CrIn2TeO8 [Cmmm] was studied in DFT-PBEsol, where its formation energy equals -1.5 eV per atom.
Within AM05, SnGaInZnN4 [Amm2] (Cm chemical order, 50% hetero-pairs) (remark: doubtful: it includes the strain energy of another functional's geometry) is found to have a formation energy of -0.2 eV per atom.
Within DFT (LDA), CsNa4H5 [R-3m] (remark: doubtful: it includes the strain energy of another functional's geometry) is found to have a formation energy of -0.3 eV per atom.
Within DFT-HSE06, Al7GaP2As6 [Pm] (remark: doubtful: it includes the strain energy of another functional's geometry) is found to have a formation energy of -0.6 eV per atom.
Within DFT-PBEsol, Pb2ScLiO6 [R3] is found to have a formation energy of -1.8 eV per atom.
Mg3HgSe2Te2 [R3m] was studied in MACE-MPA-0 (machine-learned potential), where its formation energy equals -0.8 eV per atom.
Within DFT-r2SCAN, SnGa2BaO6 [P4/mmm] is found to have a formation energy of -1.8 eV per atom.
AgSbO2 [R-3m] was studied in RPA@r2SCAN, where its formation energy equals -0.2 eV per atom.
Within SevenNet-0 (machine-learned potential), Al5Ni3IrRu [Cm] is found to have a formation energy of -0.6 eV per atom.
Ni4Sc8Dy3 [Fm-3m] was studied in DFT-PBE, where its formation energy equals -0.2 eV per atom.
Within DFT-PBEsol, GaInAu2Se2Te2 [C2] is found to have a formation energy of -0.2 eV per atom.
BaGe6 [Cmcm] was studied in DFT (LDA) (remark: doubtful: it includes the strain energy of another functional's geometry), where its formation energy equals -0.2 eV per atom.
B4N2PSb [Cm] was studied in PET-OMat-S (machine-learned potential), where its formation energy equals 0.0 eV per atom.
Within DFT-PBEsol, PtCoO4 [I41md] (FM state) (remark: doubtful) is found to have a formation energy of -0.8 eV per atom.
BiZr5 [Cmmm] was studied in DFT-r2SCAN, where its formation energy equals -0.2 eV per atom.
NiCoGe2 [P21/m] was studied in TM (remark: doubtful: it includes the strain energy of another functional's geometry), where its formation energy equals -0.3 eV per atom.
HfCdF6 [R-3] was studied in RPA@r2SCAN (remark: doubtful: it includes the strain energy of another functional's geometry), where its formation energy equals -3.3 eV per atom.
Within DFT-PBEsol, In4Co6NiAu [P3m1] is found to have a formation energy of 0.2 eV per atom.
Rb2SnPbAsBi [P3m1] (P3m1 chemical order, 50% hetero-pairs) was studied in PET-OMat-S (machine-learned potential), where its formation energy equals -0.3 eV per atom.
BeSiSb2 [Amm2] was studied in PBEsol+D3 (remark: doubtful: it includes the strain energy of another functional's geometry), where its formation energy equals 0.2 eV per atom.
AlNiPdHf [F-43m] was studied in DFT-r2SCAN, where its formation energy equals -0.7 eV per atom.
Within DFT-PBEsol, Hf3Ni [I4/mmm] is found to have a formation energy of 0.0 eV per atom.
Al5Ni2Ru3 [P2/m] was studied in DFT-PBEsol, where its formation energy equals -0.7 eV per atom.
Within vdW-DF-cx, CrPt3Te8 [C2/m] (remark: doubtful: it includes the strain energy of another functional's geometry) is found to have a formation energy of -0.2 eV per atom.
Within PET-MAD-S 1.6 (machine-learned potential), AuHf2As4 [P-4m2] is found to have a formation energy of -0.6 eV per atom.
ScRbSSe [R3m] was studied in DFT-PBEsol, where its formation energy equals -1.7 eV per atom.
Within SevenNet-0 (machine-learned potential), GaAlCd2Ti2Hf2 [Pmm2] is found to have a formation energy of -0.3 eV per atom.
Within vdW-DF2, PbGe2S3 [P21/m] (remark: doubtful: it includes the strain energy of another functional's geometry) is found to have a formation energy of -0.3 eV per atom.
Within SOGGA, Ag3Sr [P63/mmc] is found to have a formation energy of -0.1 eV per atom.
Within PET-OMat-S (machine-learned potential), Sn2Ag7 [P-3m1] is found to have a formation energy of 0.0 eV per atom.
MnFe4Co15 [P4/mmm] was studied in DFT-PBEsol, where its formation energy equals 0.0 eV per atom.
Within DFT-r2SCAN, Ni7CoSi2 [I4/mmm] (remark: not the ground state; doubtful) is found to have a formation energy of -0.2 eV per atom.